| Crystal | Method | Remark | ΔE_sub of B relative to the most stable B state there [eV] | Energy of the B interstitial relative to the lowest-energy B configuration there [eV] |
|---|---|---|---|---|
| B lattice diffusion in face-centred cubic Rh | RPBE | the same calculation in r2SCAN missed its lab check | 1.25 | 0.00 |